Computed values

Compound  Symmetry  System  Method  Seebeck coefficient with 10¹⁸ electrons per cm³ at 300 K by AMSET [μV/K]  Peak power factor with electrons at 300 K by AMSET [μW/(cm K²)]  Peak power factor with electrons at 300 K by AMSET along the best axis [μW/(cm K²)]  Ratio of the best axis's peak power factor with electrons at 300 K by AMSET to the worst axis's at that doping  Peak figure of merit with electrons at 300 K for an assumed lattice
monoclinic SrGa$_{2}$As$_{2}$  P2/m  temperature: 300, bands: hse06, carriers: electrons, doping: 18  AMSET without the carriers' screening of phonons (r2SCAN's bands fitted to HSE06's, with spin-orbit coupling)  -241  5.5  11.6  5.5  0.15